We ran r²SCAN on Ag replacing Si at the (011) twin boundary in C54-phase TiSi$_{2}$ (on the Si site 2.0 Å from the boundary plane, 1 solute atom per 1.13 nm², a < b < c setting) (remark: not checked against measurements) and found that its ΔE$_{seg}$ from a substitutional site in bulk TiSi$_{2}$ (negative = attractive) is -0.27 eV.